{"compound": "rhombohedral C2SiZr", "space_group": "R3m, No. 160", "system": "(11-20)-oriented surface, 4.9 Å thick film", "method": "DFT-LDA", "remark": "doubtful: it includes the strain energy of another functional's geometry", "γ_surf [J/m²]": 1.94}
{"compound": "α-MgH2", "space_group": "P42/mnm", "system": "(100) surface, 13.5 Å film", "method": "DFT (PBE)", "γ_surf [J/m²]": 0.55}
{"compound": "trigonal Cd2HgSeTe2", "space_group": "P3m1, No. 156", "system": "(11-20)-oriented surface, 9.0 Å thick film", "method": "Stillinger-Weber (force field)", "γ_surf [J/m²]": 0.55}
{"compound": "orthorhombic Pt-Ni-Zn compound PtNiZn2", "space_group": "Pmmm, No. 47", "system": "(110)-oriented surface, 4.3 Å thick film", "method": "DFT (PBEsol)", "γ_surf [J/m²]": 1.56}